Relaxed structures from a DFT study of Sb at the Σ9 (114)[1-10] symmetric tilt grain boundary in bcc Mo

They can include metastable forms and reference structures, such as a clean host or a free molecule. Learned potentials proposed many of the starting structures, and made any amorphous part.

A slab (143 Mo and 1 Sb atoms), relaxed in r2SCAN with the first 20 atoms held:
144
Lattice="8.9117 0 0 0 9.4523 0 0 0 38.85" pbc="T T F"
Mo 3.34 0.533 18.124
Mo 7.796 0.533 18.124
Mo 1.112 5.259 18.124
Mo 5.568 5.259 18.124
Mo 3.34 3.082 18.81
Mo 7.796 3.082 18.81
Mo 1.112 7.808 18.81
Mo 5.568 7.808 18.81
Mo 1.112 3.729 20.151
Mo 5.568 3.729 20.151
Mo 3.34 8.455 20.151
Mo 7.796 8.455 20.151
Mo 1.112 1.107 20.379
Mo 5.568 1.107 20.379
Mo 3.34 5.833 20.379
Mo 7.796 5.833 20.379
Mo 3.34 3.213 21.536
Mo 7.796 3.213 21.536
Mo 1.112 7.939 21.536
Mo 5.568 7.939 21.536
Mo 1.111 1.05 6.496
Mo 5.567 1.05 6.496
Mo 3.339 5.777 6.496
Mo 7.795 5.777 6.496
Mo 1.11 3.509 7.136
Mo 5.565 3.509 7.136
Mo 3.338 8.235 7.136
Mo 7.793 8.235 7.136
Mo 3.338 1.496 7.758
Mo 7.794 1.496 7.758
Mo 1.11 6.222 7.758
Mo 5.566 6.222 7.758
Mo 3.339 4.136 8.453
Mo 7.795 4.136 8.453
Mo 1.111 8.863 8.453
Mo 5.567 8.863 8.453
Mo 1.111 2.075 9.286
Mo 5.567 2.075 9.286
Mo 3.339 6.802 9.286
Mo 7.795 6.801 9.286
Mo 1.11 4.683 10.005
Mo 5.566 4.683 10.005
Mo 3.338 9.409 10.005
Mo 7.794 9.409 10.005
Mo 3.339 2.57 10.749
Mo 7.795 2.57 10.749
Mo 1.111 7.296 10.749
Mo 5.567 7.296 10.749
Mo 1.111 0.455 11.473
Mo 5.567 0.455 11.473
Mo 3.339 5.181 11.473
Mo 7.795 5.181 11.473
Mo 1.111 3.089 12.247
Mo 5.567 3.089 12.247
Mo 3.339 7.815 12.247
Mo 7.795 7.815 12.247
Mo 3.339 0.99 12.961
Mo 7.795 0.99 12.961
Mo 1.111 5.716 12.961
Mo 5.567 5.716 12.961
Mo 3.339 3.628 13.723
Mo 7.795 3.628 13.723
Mo 1.111 8.354 13.724
Mo 5.567 8.354 13.724
Mo 1.111 1.516 14.447
Mo 5.567 1.516 14.447
Mo 3.34 6.242 14.447
Mo 7.795 6.243 14.447
Mo 1.112 4.141 15.204
Mo 5.568 4.141 15.204
Mo 3.34 8.867 15.204
Mo 7.796 8.867 15.204
Mo 3.341 2.019 15.926
Mo 7.796 2.019 15.926
Mo 1.113 6.746 15.926
Mo 5.569 6.746 15.926
Mo 3.341 4.676 16.702
Mo 7.797 4.676 16.703
Mo 1.113 9.402 16.703
Mo 5.569 9.402 16.703
Mo 1.113 2.556 17.424
Mo 5.569 2.556 17.424
Mo 3.341 7.282 17.423
Mo 7.797 7.282 17.424
Mo 3.339 0.651 22.168
Mo 7.795 0.65 22.167
Mo 1.111 5.376 22.165
Mo 5.567 5.376 22.164
Mo 1.111 2.69 22.935
Mo 5.568 2.689 22.934
Mo 3.34 7.413 22.927
Mo 7.796 7.414 22.933
Mo 1.112 0.088 23.629
Mo 5.566 0.088 23.629
Mo 3.339 4.814 23.639
Mo 7.795 4.814 23.636
Mo 3.337 2.162 24.423
Mo 7.794 2.158 24.425
Mo 1.109 6.885 24.423
Mo 5.566 6.885 24.423
Mo 1.109 4.282 25.132
Mo 5.566 4.282 25.133
Mo 3.337 9.011 25.139
Mo 7.793 9.011 25.136
Mo 1.106 1.656 25.887
Mo 5.568 1.656 25.887
Mo 3.337 6.376 25.875
Mo 7.792 6.38 25.887
Mo 3.337 3.751 26.622
Mo 7.793 3.765 26.608
Mo 1.109 8.491 26.599
Mo 5.563 8.491 26.599
Mo 3.336 1.121 27.383
Mo 7.792 1.124 27.398
Mo 1.11 5.847 27.39
Mo 5.563 5.848 27.39
Mo 1.115 3.238 28.105
Mo 5.556 3.238 28.107
Mo 3.335 7.957 28.096
Mo 7.792 7.963 28.117
Mo 1.099 0.64 28.849
Mo 5.57 0.639 28.848
Mo 3.335 5.366 28.85
Mo 7.79 5.354 28.855
Mo 3.336 2.732 29.624
Mo 7.792 2.759 29.558
Mo 1.106 7.474 29.566
Mo 5.564 7.475 29.567
Mo 3.335 0.037 30.31
Mo 7.791 0.068 30.429
Mo 1.117 4.83 30.402
Mo 5.554 4.829 30.402
Mo 1.041 2.179 31.086
Mo 5.627 2.18 31.086
Mo 3.335 6.878 31.095
Mo 7.79 6.932 31.118
Mo 3.333 4.19 31.666
Mo 7.789 4.21 31.712
Mo 1.15 8.916 31.726
Mo 5.521 8.917 31.726
Mo 7.79 1.76 32.359
Mo 1.115 6.47 32.358
Mo 5.559 6.471 32.358
Sb 3.334 1.499 32.71

A slab (144 Mo and 1 Sb atoms), relaxed in r2SCAN with the first 20 atoms held:
145
Lattice="8.9117 0 0 0 9.4523 0 0 0 38.85" pbc="T T F"
Mo 3.34 0.533 18.124
Mo 7.796 0.533 18.124
Mo 1.112 5.259 18.124
Mo 5.568 5.259 18.124
Mo 3.34 3.082 18.81
Mo 7.796 3.082 18.81
Mo 1.112 7.808 18.81
Mo 5.568 7.808 18.81
Mo 1.112 3.729 20.151
Mo 5.568 3.729 20.151
Mo 3.34 8.455 20.151
Mo 7.796 8.455 20.151
Mo 1.112 1.107 20.379
Mo 5.568 1.107 20.379
Mo 3.34 5.833 20.379
Mo 7.796 5.833 20.379
Mo 3.34 3.213 21.536
Mo 7.796 3.213 21.536
Mo 1.112 7.939 21.536
Mo 5.568 7.939 21.536
Sb 3.338 2.919 5.342
Mo 1.117 1.108 6.459
Mo 5.563 1.107 6.459
Mo 3.338 5.618 6.502
Mo 7.795 5.701 6.498
Mo 1.124 3.567 7.104
Mo 5.551 3.568 7.103
Mo 7.792 8.248 7.123
Mo 3.337 8.245 7.164
Mo 7.793 1.508 7.717
Mo 3.337 1.462 7.804
Mo 1.099 6.216 7.77
Mo 5.575 6.216 7.77
Mo 1.104 8.861 8.437
Mo 5.573 8.861 8.438
Mo 3.338 4.136 8.487
Mo 7.794 4.153 8.483
Mo 1.102 2.069 9.296
Mo 5.575 2.069 9.295
Mo 3.338 6.816 9.256
Mo 7.794 6.806 9.272
Mo 1.104 4.678 10.008
Mo 5.571 4.678 10.008
Mo 3.338 9.398 10.026
Mo 7.793 9.406 9.985
Mo 7.794 2.564 10.74
Mo 1.107 7.301 10.745
Mo 5.57 7.3 10.745
Mo 3.338 2.555 10.758
Mo 1.105 0.451 11.468
Mo 5.572 0.451 11.468
Mo 3.338 5.177 11.47
Mo 7.795 5.183 11.477
Mo 3.339 7.812 12.242
Mo 7.795 7.814 12.243
Mo 1.111 3.089 12.251
Mo 5.567 3.089 12.251
Mo 3.339 0.993 12.961
Mo 7.794 0.991 12.955
Mo 1.111 5.715 12.963
Mo 5.567 5.715 12.962
Mo 3.339 3.629 13.727
Mo 7.795 3.626 13.724
Mo 1.111 8.354 13.724
Mo 5.567 8.354 13.724
Mo 1.111 1.516 14.445
Mo 5.568 1.516 14.445
Mo 3.34 6.243 14.448
Mo 7.795 6.245 14.449
Mo 1.113 4.142 15.205
Mo 5.567 4.142 15.205
Mo 3.34 8.865 15.205
Mo 7.796 8.866 15.203
Mo 3.341 2.018 15.927
Mo 7.796 2.019 15.926
Mo 1.112 6.746 15.925
Mo 5.569 6.746 15.925
Mo 3.341 4.677 16.702
Mo 7.797 4.676 16.701
Mo 1.112 9.402 16.704
Mo 5.569 9.402 16.704
Mo 1.113 2.556 17.423
Mo 5.569 2.556 17.423
Mo 3.341 7.282 17.424
Mo 7.797 7.282 17.426
Mo 3.34 0.647 22.167
Mo 7.796 0.647 22.167
Mo 1.112 5.373 22.167
Mo 5.568 5.373 22.167
Mo 1.113 2.684 22.931
Mo 5.569 2.684 22.931
Mo 3.341 7.41 22.932
Mo 7.797 7.41 22.932
Mo 1.113 0.084 23.63
Mo 5.569 0.084 23.63
Mo 3.341 4.81 23.63
Mo 7.797 4.81 23.63
Mo 3.34 2.155 24.423
Mo 7.796 2.155 24.423
Mo 1.112 6.881 24.424
Mo 5.568 6.881 24.424
Mo 1.112 4.279 25.135
Mo 5.568 4.279 25.135
Mo 3.34 9.005 25.135
Mo 7.796 9.005 25.135
Mo 1.112 1.647 25.885
Mo 5.568 1.647 25.885
Mo 3.34 6.373 25.885
Mo 7.795 6.373 25.885
Mo 3.34 3.757 26.596
Mo 7.796 3.757 26.596
Mo 1.112 8.483 26.596
Mo 5.568 8.483 26.596
Mo 3.34 1.115 27.388
Mo 7.796 1.115 27.388
Mo 1.112 5.841 27.388
Mo 5.568 5.841 27.388
Mo 1.112 3.231 28.105
Mo 5.567 3.231 28.105
Mo 3.34 7.957 28.105
Mo 7.795 7.957 28.105
Mo 1.111 0.618 28.847
Mo 5.567 0.618 28.847
Mo 3.339 5.344 28.848
Mo 7.795 5.344 28.847
Mo 3.34 2.737 29.562
Mo 7.796 2.737 29.562
Mo 1.112 7.463 29.562
Mo 5.568 7.463 29.562
Mo 3.34 0.071 30.402
Mo 7.796 0.071 30.402
Mo 1.112 4.797 30.402
Mo 5.568 4.797 30.402
Mo 1.112 2.157 31.094
Mo 5.568 2.157 31.094
Mo 3.34 6.883 31.094
Mo 7.796 6.883 31.094
Mo 3.339 4.174 31.713
Mo 7.795 4.174 31.713
Mo 1.111 8.9 31.713
Mo 5.567 8.9 31.713
Mo 3.34 1.716 32.356
Mo 7.796 1.716 32.356
Mo 1.112 6.442 32.356
Mo 5.568 6.442 32.356

A slab (143 Mo and 1 Sb atoms), relaxed in r2SCAN with the first 20 atoms held:
144
Lattice="8.9117 0 0 0 9.4523 0 0 0 38.85" pbc="T T F"
Mo 3.34 0.533 18.124
Mo 7.796 0.533 18.124
Mo 1.112 5.259 18.124
Mo 5.568 5.259 18.124
Mo 3.34 3.082 18.81
Mo 7.796 3.082 18.81
Mo 1.112 7.808 18.81
Mo 5.568 7.808 18.81
Mo 1.112 3.729 20.151
Mo 5.568 3.729 20.151
Mo 3.34 8.455 20.151
Mo 7.796 8.455 20.151
Mo 1.112 1.107 20.379
Mo 5.568 1.107 20.379
Mo 3.34 5.833 20.379
Mo 7.796 5.833 20.379
Mo 3.34 3.213 21.536
Mo 7.796 3.213 21.536
Mo 1.112 7.939 21.536
Mo 5.568 7.939 21.536
Mo 1.111 0.633 6.487
Mo 5.566 0.991 6.507
Mo 3.349 5.813 6.514
Mo 7.782 5.812 6.514
Sb 1.109 3.467 6.673
Mo 5.565 3.47 7.145
Mo 3.336 8.288 7.116
Mo 7.793 8.286 7.118
Mo 5.563 6.254 7.715
Mo 3.302 1.483 7.756
Mo 7.828 1.482 7.755
Mo 1.11 6.271 7.788
Mo 3.358 4.164 8.468
Mo 7.773 4.165 8.467
Mo 1.109 8.827 8.543
Mo 5.564 8.886 8.473
Mo 1.11 2.071 9.271
Mo 5.566 2.084 9.269
Mo 3.338 6.799 9.303
Mo 7.791 6.8 9.303
Mo 1.109 4.659 9.975
Mo 5.565 4.683 10.002
Mo 3.348 9.425 9.999
Mo 7.782 9.424 9.999
Mo 5.565 7.297 10.743
Mo 3.338 2.575 10.751
Mo 7.792 2.575 10.752
Mo 1.111 7.292 10.767
Mo 1.11 0.461 11.481
Mo 5.566 0.462 11.482
Mo 3.338 5.181 11.475
Mo 7.794 5.182 11.475
Mo 1.109 3.088 12.246
Mo 5.566 3.092 12.233
Mo 3.339 7.818 12.259
Mo 7.793 7.818 12.259
Mo 1.11 5.713 12.943
Mo 3.339 0.995 12.96
Mo 7.792 0.995 12.96
Mo 5.566 5.717 12.953
Mo 3.337 3.63 13.726
Mo 7.797 3.63 13.726
Mo 1.111 8.351 13.735
Mo 5.566 8.355 13.726
Mo 1.111 1.517 14.447
Mo 3.34 6.242 14.449
Mo 7.794 6.242 14.449
Mo 5.566 1.517 14.451
Mo 1.112 4.141 15.203
Mo 5.568 4.139 15.203
Mo 3.34 8.868 15.209
Mo 7.795 8.868 15.209
Mo 3.338 2.019 15.926
Mo 7.797 2.019 15.926
Mo 1.112 6.745 15.92
Mo 5.569 6.744 15.924
Mo 3.34 4.676 16.705
Mo 7.796 4.676 16.705
Mo 1.113 9.403 16.707
Mo 5.568 9.401 16.703
Mo 1.113 2.556 17.423
Mo 5.569 2.555 17.427
Mo 3.341 7.282 17.425
Mo 7.797 7.282 17.425
Mo 3.34 0.647 22.167
Mo 7.796 0.647 22.167
Mo 1.112 5.373 22.167
Mo 5.568 5.373 22.167
Mo 1.113 2.684 22.931
Mo 5.569 2.684 22.931
Mo 3.341 7.41 22.932
Mo 7.797 7.41 22.932
Mo 1.113 0.084 23.63
Mo 5.569 0.084 23.63
Mo 3.341 4.81 23.63
Mo 7.796 4.81 23.63
Mo 3.339 2.155 24.423
Mo 7.795 2.155 24.424
Mo 1.111 6.881 24.424
Mo 5.567 6.881 24.424
Mo 1.111 4.278 25.135
Mo 5.567 4.278 25.135
Mo 3.339 9.005 25.135
Mo 7.795 9.005 25.135
Mo 1.111 1.647 25.885
Mo 5.567 1.647 25.885
Mo 3.339 6.373 25.885
Mo 7.795 6.373 25.885
Mo 3.339 3.757 26.596
Mo 7.795 3.757 26.596
Mo 1.111 8.483 26.596
Mo 5.567 8.483 26.596
Mo 3.339 1.114 27.388
Mo 7.795 1.114 27.388
Mo 1.111 5.84 27.388
Mo 5.567 5.84 27.388
Mo 1.111 3.23 28.105
Mo 5.566 3.23 28.105
Mo 3.338 7.956 28.105
Mo 7.794 7.956 28.105
Mo 1.11 0.618 28.848
Mo 5.565 0.618 28.847
Mo 3.337 5.344 28.848
Mo 7.793 5.344 28.848
Mo 3.339 2.736 29.562
Mo 7.795 2.736 29.562
Mo 1.111 7.462 29.562
Mo 5.567 7.462 29.562
Mo 3.339 0.07 30.402
Mo 7.794 0.07 30.402
Mo 1.111 4.796 30.402
Mo 5.566 4.796 30.402
Mo 1.11 2.156 31.094
Mo 5.566 2.156 31.094
Mo 3.338 6.882 31.094
Mo 7.794 6.882 31.094
Mo 3.337 4.173 31.713
Mo 7.793 4.173 31.713
Mo 1.109 8.899 31.713
Mo 5.565 8.899 31.713
Mo 3.338 1.715 32.356
Mo 7.794 1.715 32.356
Mo 1.11 6.441 32.356
Mo 5.566 6.441 32.356
